First-principles data

B₆Cd₄O₁₃ in I4̄3m was studied in r2SCAN meta-GGA, where its shear modulus G equals 70 GPa and its modulus of elasticity equals 187 GPa.
Within r2SCAN+rVV10, BaHgTe₂ (barium mercury telluride) in Pca2₁ is found to have a shear modulus G of 9 GPa and a modulus of elasticity of 24 GPa.
Within r2SCAN meta-GGA, the Ta-Ni-Cu compound TaNi₂Cu in C2/m is found to have a shear modulus G of 73 GPa and a modulus of elasticity of 196 GPa.
Within r2SCAN+rVV10, Na2CaBr4 in I4/mmm is found to have a shear modulus G of 13 GPa and a modulus of elasticity of 33 GPa.
Ba₄Be₃N₂O₆Si in Pmna was studied in r2SCAN+rVV10, where its shear modulus G equals 39 GPa and its modulus of elasticity equals 105 GPa.
Experimentally, CoPt (phase not stated) has a Young's modulus of 196.13 GPa (tempered after quenching, partly ordered). Within r2SCAN meta-GGA, the Co-Pt compound CoPt in I4₁/amd is found to have a shear modulus G of 88 GPa and a modulus of elasticity of 233 GPa.
Within r2SCAN+rVV10, Sn2Nb2O7 in Fd-3m is found to have a shear modulus G of 87 GPa and a modulus of elasticity of 219 GPa.
Mn₆In₂O₉ (manganese indium oxide) in P3̄1m was studied in r2SCAN+U, where its shear modulus G equals 60 GPa and its modulus of elasticity equals 156 GPa.
Within r2SCAN+rVV10, antifluorite ORb₂ in Fm3̄m is found to have a shear modulus G of 12 GPa and a modulus of elasticity of 31 GPa.
Sc₇ThN₈ (scandium thorium nitride) in Fm3̄m was studied in r2SCAN meta-GGA, where its shear modulus G equals 140 GPa and its modulus of elasticity equals 341 GPa.
P₃S₆Tm₄Y₃ in P31m was studied in r2SCAN+rVV10, where its shear modulus G equals 46 GPa and its modulus of elasticity equals 113 GPa.
CaGe₂O₅ in C2/c was studied in r2SCAN meta-GGA, where its shear modulus G equals 53 GPa and its modulus of elasticity equals 137 GPa.